r2SCAN+D3(BJ) predicts that ordered Sr0.375Ca0.625 [No. 139] has a bulk modulus of 16 GPa. rev-vdW-DF2 predicts that the (100) ordered InAs0.5Sb0.5 surface [No. 31] (9.1 Å film) has an EA of 4.2 eV. vdW-DF2 predicts that NiPtIr2Si4 [No. 6] has an average DOS within approximately ±0.4 eV of the Fermi level of 0.248 states/eV per atom. PW91 gives the (11-20) Zn2MgS2Se surface [No. 156] (5.9 Å film) a valence band maximum below the vacuum level of 5.9 eV. r²SCAN predicts that a two-dimensional (2D) nanosheet of MoSSe [No. 164] (1 layer) (remark: doubtful) has an EA of 3.7 eV. rev-vdW-DF2 gives a two-dimensional (2D) nanosheet of 2H-WSSe (1 layer) (remark: doubtful) an EA of 4.2 eV. PBE gives Si substituting for Ga (site 4 of 4) in Ga4AlAs5 [R3m] (1 in 16) an energy of substitution of 1.2 eV. HSE06@PBE gives the (11-20) ordered Ge0.25Si0.75 surface [No. 160] (7.8 Å film, hydrogen-capped) a valence band maximum below the vacuum level of 5.0 eV. PBEsol predicts that a Sb dopant on a Mg site (site 1 of 2) in ordered Mg0.75Zn0.25O [No. 65] (under -1% of biaxial strain in the (001) plane ({110} on the underlying cubic axes), 8.33% Sb) (remark: doubtful) has a net spin magnetization integrated over the cell of 0.479 μ_B and a largest atomic spin magnetic moment of 0.089 μ_B. PBEsol predicts that the (11-20) surface of PdPtSbI [P3m1] (6.3 Å film) (remark: doubtful) has an average DOS within approximately ±0.2 eV of the Fermi level of 0.216 states/eV per atom. PBEsol gives Ge2Si3C3Sn2 [No. 156] an average DOS within approximately ±0.4 eV of the Fermi level of 0.095 states/eV per atom. B3LYP predicts that the (110) ordered Mg0.6Zn0.4O surface [No. 139] (4.2 Å film) has an EA of 2.1 eV. PBEsol gives neutral antisite Ga on the P sublattice in GaP [No. 166] (under +0.75% of biaxial strain in the (0001) plane, 28-atom cell, Ga-rich) a formation energy E_f of 1.2 eV. PET-OMat-S (machine-learned potential) predicts that ordered In0.5Ga0.5N [No. 31] has a mean atomic volume of 14 Å³ per atom. PBE+D3(BJ) predicts that ordered BiSbS1.5Te1.5 [No. 8] has a ΔHf of -0.3 eV/atom. PET-OMAD-S (machine-learned potential) predicts that ZrGeSi4N8 [No. 6] has a Debye temperature from elastic constants of 575.6 K. PBEsol gives a (001) film of Ni2Cu3 (about 12 Å thick ({110} on the underlying cubic axes), with Au for the outermost Cu) a work function φ of 5.3 eV. PBE predicts that an Al dopant on a Zn site in ordered Mg0.5Zn0.5O [No. 166] (1 in 7) has a unit cell dimension a of 3.052 angstrom, a unit cell dimension c of 14.84 angstrom, a mean dopant-site bond length (CN = 6) of 2.006 angstrom and a relative change in volume per atom of 0.890 %. PBE gives the (001) bcc Mo surface (15.8 Å film) an average nearest-neighbor distance of 2.675 angstrom, a slab thickness between the outermost nuclei of 13.91 angstrom and a separation of the closest pair of atoms of 2.624 angstrom. PBEsol gives the (100) surface of Fe4Co [C2/m] (5.7 Å film) an average nearest-neighbor distance of 2.369 angstrom, a slab thickness between the outermost nuclei of 4.451 angstrom and a separation of the closest pair of atoms of 2.330 angstrom. HSE06@PBE gives the (11-20) ordered ZnSe0.5Te0.5 surface [No. 156] (8.4 Å film) a calculated band gap of 2.6 eV. When bulk ZnSe0.5Te0.5 (alloy, F-43m) is measured, the band gap is 2.12 eV. r²SCAN gives Al3GaIn2As6 [No. 8] a ΔHf of -0.5 eV/atom. PBEsol gives the (10-10) surface of α-Zr [P63/mmc] (8.3 Å film) an average nearest-neighbor distance of 3.004 angstrom, a slab thickness between the outermost nuclei of 5.097 angstrom and a separation of the closest pair of atoms of 3.003 angstrom. rVV10 gives a neutral Mo interstitial in NbMoTe4 [P-6m2] (24-atom cell) (remark: doubtful) an average DOS within approximately ±0.4 eV of the Fermi level of 0.357 states/eV per atom. PW91 predicts that a C dopant on a N site (next to 6 In) in In3YN4 [No. 221] (25% C) has an average DOS within approximately ±0.4 eV of the Fermi level of 0.375 states/eV per atom. LDA predicts that the (11-20) Li3Sb surface [No. 194] (6.8 Å film) has a valence band maximum below the vacuum level of 4.4 eV. When Li3Sb (α, Na3As type, P63/mmc) is measured, the ionisation energy is 3.9 eV (photoemissive threshold). PBE predicts that a neutral Ge vacancy defect (site 2 of 2) in ordered Ge0.75Si0.25O2 [No. 10] (48-atom cell) has an average outward movement of the atoms coordinating the defect site of 0.060 angstrom and a displacement d_max of the most displaced host atom of 0.080 angstrom. PBE+D3(BJ) predicts that ordered NbBr2.5Cl1.5 [No. 8] (remark: doubtful) has an orientationally averaged electronic relative permittivity εr,∞ of 5.246. HSE06@PBE predicts that the (10-10) Ca2SrF6 surface [No. 164] (6.8 Å film) has a calculated direct band gap of 8.122 eV. HSE06 predicts that vacancy-ordered double perovskite SnRb2Br6 [No. 225] has a calculated direct band gap of 2.333 eV. PBE gives AlGa5N6 [No. 8] a unit cell dimension a of 11.80 angstrom, a length of lattice vector b of 3.203 angstrom and a unit cell dimension c of 7.610 angstrom. PET-OMat-S (machine-learned potential) predicts that a neutral Si vacancy defect (site 1 of 2) in ordered Ge1.5Si1.5N4 [No. 5] (28-atom cell, from the pure elements) has a formation energy E_f of 9.9 eV.